Computed values

phonons at Γ and the response to a field (r2SCAN+rVV10) predicts that AsGeInSe [R3m, #160] (temperature: 300, bands: hse06, carriers: electrons, doping: 19) has a static permittivity, as AMSET was given it of 11.2 and a polar phonon's effective energy of 25 meV.

phonons at Γ and the response to a field (r2SCAN) predicts that α-P$_2$Zn$_3$ (temperature: 900, bands: hse06, carriers: holes, doping: 19) has a static permittivity, as AMSET was given it of 43.9 and a polar phonon's effective energy of 18 meV.

phonons at Γ and the response to a field (r2SCAN+U+rVV10) predicts that Na$_2$Ni$_3$O$_7$ (sodium nickel oxide) [P$\bar{1}$, #2] (temperature: 600, bands: hse06, carriers: holes, doping: 19) has a static permittivity, as AMSET was given it of 10.2 and a polar phonon's effective energy of 46 meV.

phonons at Γ and the response to a field (r2SCAN) predicts that Cu3WSbTe3 [R3m] (temperature: 900, bands: hse06, carriers: electrons, doping: 19) has a static permittivity, as AMSET was given it of 11.3 and a polar phonon's effective energy of 13 meV.

phonons at Γ and the response to a field (r2SCAN) gives MgZn$_3$Sb$_4$ (magnesium zinc antimonide) [P2$_1$, #4] (temperature: 900, bands: hse06, carriers: holes, doping: 19) a static permittivity, as AMSET was given it of 25.3 and a polar phonon's effective energy of 17 meV.

phonons at Γ and the response to a field (r2SCAN+rVV10) gives C [Immm] a static permittivity, as AMSET was given it of 5.4 and a polar phonon's effective energy of 80 meV.

phonons at Γ and the response to a field (r2SCAN+rVV10) predicts that InSeTeY [R3m, #160] (temperature: 300, bands: hse06, carriers: electrons, doping: 19) has a static permittivity, as AMSET was given it of 25.8 and a polar phonon's effective energy of 18 meV.

phonons at Γ and the response to a field (r2SCAN+rVV10) predicts that GeSiTe$_3$ [R$\bar{3}$, #148] (temperature: 600, bands: hse06, carriers: electrons, doping: 19) has a static permittivity, as AMSET was given it of 10.4 and a polar phonon's effective energy of 25 meV.